Calculated properties

crystal & space group & functional & remark & result \\
\hline
Sc12Cr5C15 & P-62m, hexagonal & DFT-r2SCAN & - & formation energy -0.43 eV per atom \\
NbW4 & C2/m, monoclinic & DFT-r2SCAN & - & states at the Fermi level 0.37 per eV per atom \\
SrFe2Rh3 & P6/mmm & DFT-r2SCAN & - & interband ε2 (3 eV) 13; interband ε2 (5 eV) 5.3 \\
MgPdAgGa & F-43m & DFT-r2SCAN & - & electrons per atom (filled shells, Ga 4p) 2.9; band centre from the Fermi level (filled shells, Ga 4p) -3.27 eV \\
V2CrNiIr2Al2 & P-4m2, tetragonal & DFT-r2SCAN & - & reflectance (450 nm) 53 %; reflectance (550 nm) 51 %; reflectance (633 nm) 50 %; reflectance (650 nm) 50 % \\
Co10B3Sb & Fm-3m & DFT-r2SCAN & - & net spin moment (with spin-orbit coupling) 10.65 μB per formula unit \\
Fe2Pd5Al & Pbam, orthorhombic & DFT-r2SCAN & - & nearest neighbours (Pd–Al) 2.52 Å; nearest neighbours (Fe–Pd) 2.62 Å \\
Ti2Si & P-62m, hexagonal & DFT-r2SCAN & - & volume 15.7 Å³ per atom \\
Cr2Pd9Sb & P4/mmm, tetragonal & DFT-r2SCAN & - & states at Fermi level with spin-orbit coupling 0.92 per eV per atom \\
La3NiPd & P21/m & DFT-r2SCAN & - & volume 27.1 Å³ per atom \\
Tl2CuCrBr6 & Fm-3m, cubic & DFT-HSE06 & - & calculated band gap 1.56 eV \\
Sr3ZnPtO6 & R-3c, rhombohedral & DFT-r2SCAN & - & energy above hull 0.0 meV/atom; cohesive energy 4.94 eV/atom; density 6.87 g/cm³; formation energy with spin-orbit coupling -2.253 eV/atom \\
Ca2Au2Sn & Immm, orthorhombic & DFT-r2SCAN & - & states at the Fermi level 0.27 per eV per atom \\
C10H6Br2 & Pnma, orthorhombic & DFT-r2SCAN & - & r2SCAN gap without the coupling 1.48 eV \\
HfPd4Pt3 & Immm, orthorhombic & DFT-r2SCAN & - & absorption of a small sphere in water (400 to 700 nm) 13 μm²/μm³; absorption of a small sphere in water (700 to 1350 nm) 3.5 μm²/μm³ \\
Cu7Ge3 & C2/m & DFT-r2SCAN & - & colour CIELAB (L*) 86; colour CIELAB (a*) 0.00; colour CIELAB (b*) 6; colour CIELAB (C*) 6 \\
LaSc2Ge4 & Immm, orthorhombic & DFT-r2SCAN & - & volume 21.6 Å³ per atom \\
Sc3Hf & Imm2 & DFT-r2SCAN & - & plasma frequency 2.80 eV; rms Fermi velocity 2.80 ×10⁵ m/s; resistivity times mean free path 18.1 ×10⁻¹⁶ Ω m²; lowest plasma frequency 2.39 eV; highest plasma frequency 3.04 eV; resistivity times mean free path along best axis 15.0 ×10⁻¹⁶ Ω m² \\
ScMg3Au2 & Pmc21 & DFT-r2SCAN & - & elastic constant (C44) 16.8 GPa; elastic constant (C55) 45.0 GPa; elastic constant (C66) 36.5 GPa \\
TbHoCF2 & P3m1 & DFT-HSE06 & 4f levels left out & calculated band gap 1.88 eV \\
Mo4Mn2Al3C3 & C2/c & DFT-r2SCAN & - & electrons per atom (filled shells, Mo 4d) 5.2; band centre from the Fermi level (filled shells, Mo 4d) -3.61 eV; electrons per atom (filled shells, Mn 3d) 5.6; band centre from the Fermi level (filled shells, Mn 3d) -2.99 eV; electrons per atom (filled shells, Al 3p) 2.2; band centre from the Fermi level (filled shells, Al 3p) -3.83 eV \\
BaPdNpS3 & P21/m & DFT-r2SCAN & - & magnetic moment 0.00 μB per atom \\
La3Sc2Ga4 & C2/m & DFT-r2SCAN & - & elastic constant (C46) 2.9 GPa \\
strontium hexafluoroarsenate (Sr(AsF6)2) & Pm-3m, cubic & DFT-r2SCAN & - & electrons per atom (filled shells, As 4s) 0.6; band centre from the valence band top (filled shells, As 4s) -8.62 eV; electrons per atom (filled shells, As 4p) 0.9; band centre from the valence band top (filled shells, As 4p) -4.83 eV; electrons per atom (filled shells, F 2p) 5.6; band centre from the valence band top (filled shells, F 2p) -2.04 eV \\